Q: What does DFT (r2SCAN) give for a vacancy–H defect pair (Va_O–H_i) in hexagonal lanthanum sesquioxide in P-3m1 (charge state +1, at the O site with 6 La neighbors at 2.73 Å) (remark: such values missed their lab check, which had only other elements; the H fills the vacancy)?
A: The initial-state EB(defective) − EB(pristine) for La 3d, averaged over 6 atoms 2.8 Å from the defect center is 0.14 eV.